Simulation summary

Crystal	Symmetry	System	Theory	Remark	Result
shorted Hf$_{0.5}$Zr$_{0.5}$O$_2$-based FeCAP (Pca21 phase, (001) orientation) with CoSi$_2$(001) electrodes terminated by silicon	-	12 cation planes thick, ordered alloy, fluorite-type CoSi2 strained to fit the film, abrupt single-domain model, polarization counted from cubic fluorite, at the interface that the polarization points toward	r²SCAN+rVV10	not checked against measurements; the electrode is strained by up to 5.1%	interlayer spacing between the last cation layer of the film and the first electrode layer 2.31 Å; buckling of the first electrode layer 0.07 Å; net Bader charge on the half of the electrode adjacent to the interface 1.62 e/nm²; average atoms-in-molecules (AIM) charge q(O) of the film's outermost oxygen -1.49 e; greatest out-of-plane protrusion of the film's O atoms past its interfacial cation layer 0.62 Å
HfSiO4	I41/amd	vacancy of O, charge +1, spin 1/2, about Cs symmetry, nucleus: O with 1 Si at 1.66 Å and 2 Hf at 2.14 to 2.26 Å, 3.88 Å from the atom with the most spin	r²SCAN on HSE06 geometries	this charge is never the stable one	Voronoi spin population of the atom 0.030 electrons
a-SiO$_2$ with OH coverage of 4.1 nm⁻²	-	C atom (in a molecule with no bond to the surface; bonded to O and 2 C; one of 2 alike) of intact adsorbed hexafluoroacetylacetone (enol), areal coverage of 0.69 per square nanometer	PBEsol ΔSCF on r²SCAN+rVV10 geometries	not checked against measurements; one small patch, and a learned potential made the glass; the surface is metastable, as it has a lower form	C 1s core-level shift vs. gas-phase hexafluoroacetylacetone (reference C bonded to O and 2 C, 1.31, 1.36 and 1.52 Å from its non-H neighbours) -0.63 eV
the gas-phase dissociative electron attachment e⁻ + InHMeCl → InHMe⁻ + Cl	-	-	B2GP-PLYP-D3(BJ)//ωB97X-D3(BJ)	not checked against measurements	thermochemical threshold at 0 K 2.99 eV
hydroxylated α-Al2O3(0001), with 15.3 bridging OH per nm²	-	O atom (in C2H6AlO3; bonded to C and O; accepting an H bond from O) of the adsorbed product of the step O-AlMe2* + O3 → O-AlMe(CH2-OOOH)* (earlier: AlMe3 monomer binds at O-H and loses Me as CH4), coverage 0.73 per nm²	r²SCAN on r²SCAN+rVV10 geometries	the product may have lower forms; less sure, as electrons probably drifted into a level that the hole pulls down	O Bader charge (core-hole state, incl. hole charge) -0.35 e; Bader electron gain ΔN of the adsorbate in response to core ionization (overestimates the transferred charge) 0.15
P substituting for Sc at the Σ3 (112)[1-10] symmetric tilt grain boundary in L12 Al3Sc	-	substituting for Sc 2.0 Å from the boundary plane, one solute atom per 1.64 nm²	r²SCAN	not checked against measurements; the solute relaxes over 1 Å off that site	impurity segregation energy with respect to a substitutional lattice site in bulk Al$_3$Sc (negative if bound) -0.68 eV
short-circuited Ru(0001)/Hf$_{0.5}$Zr$_{0.5}$O$_2$(111)/Ru(0001) capacitor with a polar Pca2_1 film	-	6 cation planes thick, ordered alloy, hcp Ru strained to fit the film, abrupt single-domain model, polarization counted from cubic fluorite, with La in place of all the outermost cations and 1/2 O removed for each outermost cation at its top interface, polarized away from the top interface	PBEsol on r²SCAN+rVV10 geometries	the same calculation in HSE06 missed its lab check	E$_C$ − E$_F$ at the interface that the polarisation points away from 2.18 eV; Φ$_n$ (P pointing toward the interface) 1.69 eV; E$_F$ − E$_V$ at the interface that the polarisation points away from 1.81 eV; hole injection barrier at the electrode to which the polarization points 2.30 eV
a parallel bilayer of BN sliding from Ab Bc to Ab Ca stacking	-	under a vertical pressure of 2 GPa, sites lettered from the bottom, anions in capitals	LDA	the same calculation in r2SCAN+rVV10 missed its lab check	shear domain wall thickness in the FK model 5.11 nm
gaseous V(O)Me3	-	name: trimethyloxovanadium	binary-encounter-Bethe (BEB) theory on Hartree-Fock orbitals with an ωB97M-V threshold	not checked against measurements; Hartree-Fock's electronic state may differ from DFT's	total electron ionization cross section at 12 eV 0.543 Å²; total electron ionization cross section at 15 eV 1.61 Å²; total electron ionization cross section at 20 eV 4.72 Å²; total electron ionization cross section at 30 eV 9.15 Å²; total electron ionization cross section at 50 eV 12.9 Å²; total electron ionization cross section at 70 eV 13.9 Å²
amorphous MoO3 with 4.1 OH per nm² (a model of molybdenum's native oxide)	-	reaction O-[C3H9Si]* + HfCl4 → O-HfCl3* + [C3H9Si]Cl at a full inhibitor layer of (dimethylamino)trimethylsilane (bound by SiMe3(NMe2) + H* → SiC3H9* + C2H7N; 2.7 per nm²), less one molecule per cell,, 1.46 nm² cell, gas at 10 Pa	transition-state theory on optB88-vdW//r²SCAN+rVV10	not checked against measurements; one patch of a glass that a learned potential made; with estimated vibrations	lg(k/s⁻¹) for the reaction starting from the adsorbed state, 250 °C -4.0
SiHCl$_3$ on Si-terminated RhSi(011) in the MnP structure, indexed with b < a < c	-	-	detailed balance with unit sticking on optB88-vdW//rev-vdW-DF2	the same calculation in rev-vdW-DF2 missed its lab check on binding energies	log10 of the thermal desorption rate constant k$_{des}$ in s⁻¹ at 200 °C 10.2; log10 of the thermal desorption rate constant k$_{des}$ in s⁻¹ at 300 °C 11.1; log10 of the thermal desorption rate constant k$_{des}$ in s⁻¹ at 400 °C 11.7
vapor-phase elimination of atomic Br from MoBr$_3$ to give MoBr$_2$	-	-	CCSD(T)//ωB97X-D3(BJ)	not checked against measurements	bond dissociation energy (BDE) at 0 K 3.28 eV
reaction CH$_3$C(O)OOH + SiH(GeH$_3$)(SiH$_3$)$_2$ → CH$_3$COOH + SiH(SiH$_3$)$_2$(OGeH$_3$) in aqueous solution	-	undissociated solutes at 1 mol L⁻¹ in pure water, no explicit solvent molecules	ωB97M-V/SMD//B3LYP-D4	checked against only a few measurements	free energy of reaction ΔG$_r$ (T = 25 °C) -406.9 kJ mol⁻¹; change in electronic energy on reaction -412.0 kJ mol⁻¹
the gas-phase dissociation IMe → C5H7N2 (SMILES [CH2]n1[c-][n+](C)cc1) + H	-	parent molecule: 1,3-dimethylimidazol-2-ylidene	r²SCAN-D4//ωB97X-D3(BJ)	not checked against measurements	bond dissociation energy (BDE) at 0 K 3.81 eV
alpha-BeO	-	Zn interstitial defect (Zn$_{\mathrm{i}}$)	DD-RSH-CAM	a lower state may be missing; the guest may have taken a host atom's site; this method missed its lab check on levels	zero-phonon energy for hole capture at a centre of charge +1 7.09 eV; relaxation energy for hole capture in charge state +1 1.83 eV; luminescence band maximum for radiative capture of a hole by the defect with charge +1 5.26 eV; emission linewidth at room temperature for hole capture by the +1 charge state 1.03 eV
NH$_2$* → NH* + H* on Ir(211) precovered with 9.1 × 10¹⁴ NH cm⁻²	-	supercell area of 1.09 nm²	rev-vdW-DF2	this method missed its lab check on clean surfaces' barriers; the layer rearranges into a higher form than its reference, and a lower one may exist	E$_{TS}$ − E$_{IS}$, with the adsorbed reactant as initial state 1.17 eV; E$_a$,rev (from separately adsorbed products) 0.51 eV; TS energy shift, covered minus clean surface, gas-referenced 0.93 eV
reaction MoCl$_4$(g) + 4/3 SiH$_3$CH$_3$(g) → Mo(s) + 4/3 SiCl$_3$CH$_3$(g) + 2 H$_2$(g), per Mo atom deposited	-	-	RPBE//rev-vdW-DF2	this method missed its lab check, putting depositions too far uphill	electronic reaction energy ΔE$_r$ -2.35 eV; free energy change of the reaction at 200 °C, 1 bar of each gas -2.65 eV; free energy change of the reaction at 300 °C, 1 bar of each gas -2.71 eV; free energy change of the reaction at 400 °C, 1 bar of each gas -2.76 eV
rutile TiO2 with 2 Al for Ti and 1 O vacancy in 16 formula units	-	lowest arrangement found, (101) film at 0% biaxial strain, space group Fmm2	LDA	not checked against measurements; functionals give different space groups; for one orientation of the dopants	strain-induced energy change ΔE from the zero-stress state 0.0 meV per formula unit; mean biaxial stress (negative if compressive) 0.0 GPa
interstitial H in amorphous In-Ga-Zn oxide (In:Ga:Zn = 2:1:3)	-	-	HSE06	a learned potential made the glass; probably too shallow; leaves out levels buried in the valence band	σ(occupied KS H level) over sites, q = -1 0.21 eV
self-trapped holes (a peroxide at charge +2) in amorphous In-Zn oxide (In:Zn = 1:5)	-	on atoms within a few Å of an O site at the top of the valence band, originally bonded to Zn at 1.88 Å, Zn at 2.01 Å, Zn at 2.06 Å, Zn at 2.09 Å, Fermi level at the conduction band minimum, against the perfect film	HSE06	a learned potential made the glass; not checked against measurements, and a related check on crystals missed; one site in one model	E^f (q = +2) 2.29 eV
an N vacancy near the interface of amorphous Al2O3 on amorphous Si3N4	-	0.2 Å into the amorphous Si3N4 from interface 2, at a site bonded to 2 Al + 2 Si	HSE06	one site in one model; the defect moves or rebonds away from this site; includes a wider rearrangement of the stack; not converged with the cell's size; this method missed its lab check	U_eff = E(q+1) + E(q−1) − 2E(q) at q = +2 -2.09 eV
S on Mo's site in free-standing monolayer MoS2 (2H) under 2% biaxial compression	-	-	dielectric-dependent range-separated hybrid r²SCAN	such values missed their lab check	(+/0) CTL above the VBM 0.57 eV; (+/0) CTL below the CBM 2.44 eV; vacuum-referenced (+1/0) charge transition level -6.01 eV; (0/-) CTL above the VBM 1.78 eV; (0/-) CTL below the CBM 1.23 eV; vacuum-referenced (0/-1) charge transition level -4.79 eV
amorphous SiO_x network with stoichiometry x = 1.75 (represented by Si$_{40}$O$_{70}$)	-	reaction Si-O + H2O → Si-OH + H-O of one molecule with one Si-O bond, molecule alongside, prior to cleavage of one 1.63 Å bond chosen for its low-lying saddle point, between the attacked Si (bonded to 4 O) and the leaving O (bonded to 2 Si, angle at O 137°)	r²SCAN+rVV10	the glass is a bond-switching model	Bader charge on Si at the site of attack 3.27 e; q$_{Bader}$(leaving O) -1.63 e; partial charge (Bader) on the molecule's O -1.26 e; q$_{Bader}$(transferred H) 0.64 e
R3m InGaZnO$_4$ with 11.1% of the In atoms replaced by Tl (1.4×10²¹ cm⁻³)	-	non-SOC calculation, crystal with distinct Ga and Zn layers, ordered array of charge-neutral dopants, undoped lattice constants from r2SCAN	LAK on r²SCAN geometries	not checked against measurements	change in VBM energy due to doping, with the host atom cores as reference 0.009 eV; band-unfolding weight of the VBM state 100 %; Tl character of the VBM 0.1 %; CBM shift upon doping, with host-core alignment -0.133 eV; spectral weight P$_{Km}$(k) of the conduction band edge state 97 %; projection of the CBM state onto Tl 8.5 %